InTiI₄ (No. 12) by r2SCAN+U+rVV10 shifted to the HSE06 gap => theoretical blueshift of the absorption onset from the bandgap 0.39 eV, photon energy hν at the 10 per micron onset of direct absorption 1.76 eV, ideal PCE at 0.5 μm absorber thickness (direct transitions only) 22.2 %
Fr2VCl6 (I4/mmm) by r2SCAN+U+rVV10 shifted to the HSE06 gap => theoretical blueshift of the absorption onset from the bandgap 0.25 eV, photon energy hν at the 10 per micron onset of direct absorption 3.26 eV, direct absorption coefficient at 589 nm 0.00 per μm, ideal PCE at 0.5 μm absorber thickness (direct transitions only) 6.2 %
Cs₈Sb₂Te (No. 71) by r2SCAN+rVV10 shifted to the HSE06 gap => theoretical blueshift of the absorption onset from the bandgap 0.47 eV, photon energy hν at the 10 per micron onset of direct absorption 2.10 eV, direct absorption coefficient at 589 nm 10 per μm, ideal PCE at 0.5 μm absorber thickness (direct transitions only) 20.7 %
Cs₃Y₃ZrSe₈ (No. 166) by r2SCAN+rVV10 shifted to the HSE06 gap => theoretical blueshift of the absorption onset from the bandgap 0.28 eV, photon energy hν at the 10 per micron onset of direct absorption 3.05 eV, direct absorption coefficient at 589 nm 0.00 per μm, ideal PCE at 0.5 μm absorber thickness (direct transitions only) 12.1 %
RbCeAgS₃ (No. 63) by r2SCAN+rVV10 shifted to the HSE06 gap => theoretical blueshift of the absorption onset from the bandgap 0.22 eV, photon energy hν at the 10 per micron onset of direct absorption 2.30 eV, direct absorption coefficient at 589 nm 0.89 per μm, ideal PCE at 0.5 μm absorber thickness (direct transitions only) 17.9 %
TiTaO₄ (No. 35) by r2SCAN+U shifted to the HSE06 gap => theoretical blueshift of the absorption onset from the bandgap 0.05 eV, photon energy hν at the 10 per micron onset of direct absorption 2.03 eV, ideal PCE at 0.5 μm absorber thickness (direct transitions only) 26.1 %
Sb₃AsSe₆ (No. 11) by r2SCAN+rVV10 shifted to the HSE06 gap => theoretical blueshift of the absorption onset from the bandgap 0.19 eV, photon energy hν at the 10 per micron onset of direct absorption 1.37 eV, direct absorption coefficient at 589 nm 31 per μm, ideal PCE at 0.5 μm absorber thickness (direct transitions only) 8.6 %
RbLiHgTe₂ (No. 119) by r2SCAN+rVV10 shifted to the HSE06 gap => theoretical blueshift of the absorption onset from the bandgap 0.09 eV, photon energy hν at the 10 per micron onset of direct absorption 2.37 eV, direct absorption coefficient at 589 nm 6.3 per μm, ideal PCE at 0.5 μm absorber thickness (direct transitions only) 30.1 %
TiH₂Cl₃ (No. 194) by r2SCAN+U+rVV10 shifted to the HSE06 gap => theoretical blueshift of the absorption onset from the bandgap 1.47 eV, photon energy hν at the 10 per micron onset of direct absorption 4.03 eV, direct absorption coefficient at 589 nm 0.00 per μm, ideal PCE at 0.5 μm absorber thickness (direct transitions only) 1.9 %
Cs₂PbZnO₄ (No. 82) by r2SCAN shifted to the HSE06 gap => theoretical blueshift of the absorption onset from the bandgap 0.03 eV, photon energy hν at the 10 per micron onset of direct absorption 2.96 eV, direct absorption coefficient at 589 nm 0.00 per μm, ideal PCE at 0.5 μm absorber thickness (direct transitions only) 13.6 %
RbCr₅Se₈ (No. 12) by r2SCAN shifted to the HSE06 gap => theoretical blueshift of the absorption onset from the bandgap 0.32 eV, photon energy hν at the 10 per micron onset of direct absorption 1.40 eV, direct absorption coefficient at 589 nm 29 per μm, ideal PCE at 0.5 μm absorber thickness (direct transitions only) 21.7 %
KAgTcCl₆ (No. 163) by r2SCAN+rVV10 shifted to the HSE06 gap => theoretical blueshift of the absorption onset from the bandgap 0.01 eV, photon energy hν at the 10 per micron onset of direct absorption 2.75 eV, direct absorption coefficient at 589 nm 0.00 per μm, ideal PCE at 0.5 μm absorber thickness (direct transitions only) 8.0 %
CdZn3O4 (Pmn21) by r2SCAN shifted to the HSE06 gap => theoretical blueshift of the absorption onset from the bandgap 0.01 eV, photon energy hν at the 10 per micron onset of direct absorption 2.59 eV, direct absorption coefficient at 589 nm 3.9 per μm, ideal PCE at 0.5 μm absorber thickness (direct transitions only) 22.5 %
BiAlRuO6 (P42nm) by r2SCAN shifted to the HSE06 gap => theoretical blueshift of the absorption onset from the bandgap 0.06 eV, photon energy hν at the 10 per micron onset of direct absorption 1.72 eV, direct absorption coefficient at 589 nm 24 per μm, ideal PCE at 0.5 μm absorber thickness (direct transitions only) 30.6 %
Sr₇Ir₄O₁₉ (No. 2) by r2SCAN shifted to the HSE06 gap => theoretical blueshift of the absorption onset from the bandgap 0.03 eV, photon energy hν at the 10 per micron onset of direct absorption 1.97 eV, direct absorption coefficient at 589 nm 16 per μm, ideal PCE at 0.5 μm absorber thickness (direct transitions only) 24.1 %
orthorhombic perovskite BaHfS₃ by r2SCAN shifted to the HSE06 gap => theoretical blueshift of the absorption onset from the bandgap 0.84 eV, photon energy hν at the 10 per micron onset of direct absorption 3.48 eV, direct absorption coefficient at 589 nm 0.30 per μm, ideal PCE at 0.5 μm absorber thickness (direct transitions only) 11.6 %